First-principles data

When electrons in MgB2C2 (space group Cmce) is calculated with HSE06+SOC, the S (900 K, doping 1e+18 cm⁻³) is -728 uV/K, the S (900 K, doping 1e+19 cm⁻³) is -530 uV/K, the S (900 K, doping 1e+20 cm⁻³) is -335 uV/K and the S (900 K, doping 1e+21 cm⁻³) is -160 uV/K. We ran HSE on MgCrF₆ (space group R3̄, no. 148) and found that its ε_∞ is 2.35, its optical refractive index is 1.53, its n_max − n_min is 0.006, its normal-incidence reflectance below the band gap is 0.044 and its electronic polarizability is 7.12 Å³ per formula unit.